Calculated properties

According to ωB97M-V without VV10//ωB97X-D3(BJ), gaseous ICl (name: iodine monochloride) has a permanent dipole moment (PDM) of 1.13 D.
According to PBE0-D3(BJ), gaseous CoCl2(AsH3) has a dipole moment of the molecule, μ of 4.94 D, a HOMO level of -7.81 eV, a calculated ε_LUMO − ε_HOMO of 4.72 eV, a zero-point vibrational energy of 69.5 kJ/mol, a standard molar entropy S°_m(298 K) of 401 J/(mol K) and a harmonic wavenumber of the most intense infrared absorption of 459 cm⁻¹.
At the rev-vdW-DF2 level, gaseous In(C10H18NO2)2Cl (C10H18NO2 has SMILES CCOCCCN=C(C)C=C(C)[O-]) (from the crystal with space group P21/c, 4 formula units per primitive cell, hypothetical packing copied from the Ga analogue) shows a magnitude of the molecular dipole of 3.38 D, a ⟨In–Cl⟩ of 2.402 Å, a ⟨In–O⟩ of 2.140 Å and a ⟨In–N⟩ of 2.208 Å.
According to ωB97M-V without VV10//ωB97X-D3(BJ), gaseous SiH3(Me-amd) (name: (N,N'-dimethylacetamidinato)silane) has a permanent dipole moment (PDM) of 3.09 D.
At the ωB97M-V without VV10//ωB97X-D3(BJ) level, gaseous GeCl3(NHMe) (name: trichloro(methylamino)germane) shows a permanent dipole moment (PDM) of 2.52 D.
According to PBE0-D3(BJ), gaseous ZrF4(PMe3) has a dipole moment of the molecule, μ of 6.13 D, a HOMO level of -7.76 eV, a calculated ε_LUMO − ε_HOMO of 7.09 eV, a zero-point vibrational energy of 320.6 kJ/mol, a standard molar entropy S°_m(298 K) of 496 J/(mol K) and a harmonic wavenumber of the most intense infrared absorption of 641 cm⁻¹.
At the ωB97X-D3(BJ) level, gaseous SiI(CH3)3 shows an electric dipole magnitude of 2.63 D.
At the PBE0-D3(BJ) level, gaseous AlCl2(NHiPr) shows a dipole moment of the molecule, μ of 2.46 D, a HOMO level of -7.29 eV, a calculated ε_LUMO − ε_HOMO of 6.40 eV, a zero-point vibrational energy of 300.1 kJ/mol, a standard molar entropy S°_m(298 K) of 410 J/(mol K) and a harmonic wavenumber of the most intense infrared absorption of 611 cm⁻¹.
According to PBE0-D3(BJ), gaseous Fe(CO)4(PMe3) has a dipole moment of the molecule, μ of 5.44 D, a HOMO level of -6.43 eV, a calculated ε_LUMO − ε_HOMO of 5.93 eV, a zero-point vibrational energy of 394.7 kJ/mol, a standard molar entropy S°_m(298 K) of 521 J/(mol K) and a harmonic wavenumber of the most intense infrared absorption of 2044 cm⁻¹.
According to ωB97M-V without VV10//ωB97X-D3(BJ), gaseous Hf(OMe)4(AsH3) (name: (arsine)tetramethoxohafnium) has a permanent dipole moment (PDM) of 1.42 D.
At the ωB97M-V without VV10//ωB97X-D3(BJ) level, gaseous MgMeCl (name: chloro(methyl)magnesium) shows a permanent dipole moment (PDM) of 2.14 D.
At the scalar-relativistic r²SCAN level, a pair of neutral Mg and In atoms in vacuum (lowest state found, a positive value means In is the positive end of the dipole) shows a dipole moment with the atoms 1.8 Å apart of -1.52 D, a dipole moment with the atoms 2 Å apart of -0.80 D, a dipole moment with the atoms 2.2 Å apart of -1.00 D, a dipole moment with the atoms 2.4 Å apart of -1.12 D, a dipole moment with the atoms 2.6 Å apart of -1.16 D and a dipole moment with the atoms 2.8 Å apart of -1.15 D.
At the ωB97M-V without VV10//ωB97X-D3(BJ) level, gaseous ZrMeCl (name: chloro(methyl)zirconium) (remark: a ground state's spin is unsure) shows a permanent dipole moment (PDM) of 2.84 D.
At the ωB97X-D3(BJ) level, gaseous Mo(NH2)(CO)2(NO) shows an electric dipole magnitude of 3.03 D.
According to PBE0-D3(BJ), gaseous SEt2 has a dipole moment of the molecule, μ of 1.72 D, a HOMO level of -6.23 eV, a calculated ε_LUMO − ε_HOMO of 6.01 eV, a zero-point vibrational energy of 350.0 kJ/mol, a standard molar entropy S°_m(298 K) of 344 J/(mol K) and a harmonic wavenumber of the most intense infrared absorption of 3117 cm⁻¹.
At the ωB97M-V without VV10//ωB97X-D3(BJ) level, gaseous LaCl3(NHMe2) (name: trichloro(dimethylamine)lanthanum) shows a permanent dipole moment (PDM) of 4.44 D.